{"formula": "Mg4RhPd2Au", "sg": "R-3m, No. 166", "case": "uniaxially strained by -2% along [0001]", "xc": "r2SCAN+SOC", "electronic density of states near the Fermi level (within about 0.2 eV) [states/eV per atom]": 0.401, "elastic strain energy [meV atom⁻¹]": 3.586, "stress along the uniaxial loading direction (positive for tension) [GPa]": -3.706}
{"formula": "VMo", "sg": "Imma, No. 74", "xc": "HSE06", "electronic density of states near the Fermi level (within about 0.2 eV) [states/eV per atom]": 0.580, "mean Fermi velocity ⟨v_F⟩ [10⁵ m/s]": 5.986}
{"formula": "RbAgInF6", "sg": "C2", "xc": "PBEsol+D3(BJ)", "remark": "doubtful: the average over energy may be far from the value at the Fermi level itself, and can even change the other way", "electronic density of states near the Fermi level (within about 0.2 eV) [states/eV per atom]": 0.627}
{"formula": "Dy2AsO2", "sg": "I4/mmm", "case": "on the lattice of Sc2AsO2", "xc": "HSE06", "electronic density of states near the Fermi level (within about 0.2 eV) [states/eV per atom]": 0.144, "spin polarisation near the Fermi level [%]": -11.58, "maximum spin magnetic moment on a single atom [Bohr magnetons]": 4.905}